First-principles data

PrS2Tl (#166), in the unit cell of KPrS2 / GGA-PBEsol / theoretical VBM–CBM gap: 0.00 eV
titanium(III) oxyfluoride (TiOF) (#92) / LDA / theoretical VBM–CBM gap: 0.00 eV